AgO₄Pu (space group C2/m) | r2SCAN+U | distance between the nearest plutonium and oxygen atoms 1.84 angstrom | distance between the nearest silver and oxygen atoms 2.09 angstrom
MnTi₂V₃ (space group R3̄m) | DFT-r2SCAN | bulk elastic modulus 178 GPa
La4RuGa (space group C2/c) | DFT-r2SCAN | main component Vzz of the EFG tensor at Ru 14.9 ×10²¹ V/m² | EFG asymmetry (Ru) 0.13 | abs(CQ) for Ru 166 MHz | highest Ru NQR frequency 49.6 MHz | main component Vzz of the EFG tensor at Ga 4.91 ×10²¹ V/m² | EFG asymmetry (Ga) 0.46
CuF₅Sb (space group C2/c) | r2SCAN+U+rVV10 | F 2p PDOS per atom integrated over occupied states 5.7 | band center ε_2p − E_VBM of occupied F states -3.34 eV
Ca₃Pd₂Si₂ (space group Pbcm) | DFT-r2SCAN | mean net atomic charge of Ca from Bader analysis 1.36 e | mean net atomic charge of Pd from Bader analysis -1.15 e | mean net atomic charge of Si from Bader analysis -0.89 e
Fe₃Rh (space group P4/mmm) | DFT-r2SCAN | ΔHf -0.2 eV/atom
LaIn(PO4)2 (space group P-3) | r2SCAN+SOC | valence-band spin-splitting energy 0.00 meV | valence-band spin-splitting strength αv 0.00 eV Å | spin splitting of the conduction band 0.00 meV | conduction-band spin-splitting coefficient α 0.00 eV Å
niobium dioxyfluoride (NbO₂F) (space group Cc) | DFT-r2SCAN | bulk-to-shear modulus ratio 0.53 | longitudinal speed of sound 4.46 km s⁻¹ | vt 3.26 km s⁻¹ | vm 3.52 km s⁻¹ | Debye temperature 426 K | minimal lattice thermal conductivity (k_min) 1.0 W m-1 K-1